DFT results

Task: estimate the r2SCAN result for C15 LaOs2 in Fd-3m, cubic.
Answer: formation energy per atom -0.03 eV/atom

Task: estimate the r2SCAN result for zinc (Zn) in R-3m, rhombohedral.
Answer: formation energy per atom 0.02 eV/atom

Q: What does HSE06 give for Sr2MgP2 in Cmc21, orthorhombic?
A: The formation energy per atom is -1.16 eV/atom.

Q: What does r2SCAN give for Nb2VN5 in Cmcm, orthorhombic?
A: The formation energy per atom is -0.88 eV/atom.

Q: What does r2SCAN give for LiCAF (LiCaAlF6) in P312, trigonal?
A: The formation energy per atom is -3.87 eV/atom.

Q: What does r2SCAN+D4 give for bismuth selenobromide (BiSeBr) in Pnma, orthorhombic?
A: The formation energy per atom is -0.63 eV/atom.

Task: estimate the HSEsol result for Mg2SiSe4 in I-4, tetragonal.
Answer: formation energy per atom -0.99 eV/atom

Q: What does r2SCAN give for LiEu2Si3 in C2/m, monoclinic?
A: The formation energy per atom is -0.58 eV/atom.

Task: estimate the r2SCAN result for SrCu4As2 in R-3m, rhombohedral.
Answer: formation energy per atom -0.41 eV/atom

Task: estimate the r2SCAN+U result for NaLiNiF6 in P321, trigonal.
Answer: formation energy per atom -2.34 eV/atom

Task: estimate the r2SCAN result for Pb2GeC12F6 in P1, triclinic.
Answer: formation energy per atom -1.02 eV/atom

Task: estimate the PBE result for Na2FeNbO6 in P21/c, monoclinic.
Answer: formation energy per atom -1.84 eV/atom

Q: What does r2SCAN give for LaTh4Sb12 in Im-3, cubic?
A: The formation energy per atom is -0.33 eV/atom.

Q: What does PBE give for Mn7O12 in P-1?
A: The formation energy per atom is -1.66 eV/atom.

Task: estimate the PBEsol result for LaAgAu in Pnma.
Answer: formation energy per atom -0.57 eV/atom

Task: estimate the r2SCAN result for LiCaIr4B4 in F222.
Answer: formation energy per atom -0.61 eV/atom

Q: What does HSE06 give for magnesium hexafluorosilicate (MgSiF6) in P312, trigonal?
A: The formation energy per atom is -3.41 eV/atom.

Task: estimate the r2SCAN+rVV10 result for ordered Cs0.5K0.5PdF3 in Fm-3m, cubic.
Answer: formation energy per atom -2.16 eV/atom

Q: What does PBE give for UFe2P2 in I4/mmm, tetragonal?
A: The formation energy per atom is -0.82 eV/atom.

Q: What does r2SCAN give for potassium pyrocarbonate (K2C2O5) in C2, monoclinic?
A: The formation energy per atom is -1.74 eV/atom.

Q: What does r2SCAN give for Ra4Cu3TeO12 in C2/m, monoclinic?
A: The formation energy per atom is -1.69 eV/atom.

In the lab, AlP (zinc blende, F-43m) shows a formation enthalpy of -167 kJ/mol, or -0.865 eV/atom (298 K).
Q: What does HSE06 give for AlP in P42/mnm?
A: The formation energy per atom is -0.67 eV/atom.

Task: estimate the r2SCAN+U result for K2NiMnCl6 in P4/mmm.
Answer: formation energy per atom -1.69 eV/atom

Q: What does r2SCAN give for K2Pb2Ge2O9 in Cmcm?
A: The formation energy per atom is -1.51 eV/atom.

Q: What does PBE give for YNiAs in P4/nmm, tetragonal?
A: The formation energy per atom is -0.97 eV/atom.

Q: What does PBE give for Eu4MnS5 in I4, tetragonal?
A: The formation energy per atom is -1.81 eV/atom.

Q: What does r2SCAN+rVV10 give for AgSrScSe3 in Cmcm, orthorhombic?
A: The formation energy per atom is -1.61 eV/atom.

Task: estimate the r2SCAN result for K4Pt5In3 in Amm2, orthorhombic.
Answer: formation energy per atom -0.32 eV/atom

Q: What does r2SCAN give for Fe6Al2C in Fm-3m, cubic?
A: The formation energy per atom is -0.03 eV/atom.

Q: What does PBE give for MgMnO3 in Pnma, orthorhombic?
A: The formation energy per atom is -2.08 eV/atom.

Q: What does r2SCAN+rVV10 give for BiCuP2Se6 in P-31c?
A: The formation energy per atom is -0.21 eV/atom.

Task: estimate the vdW-DF3-opt2 result for Bi3IrS3 in R3.
Answer: formation energy per atom -0.22 eV/atom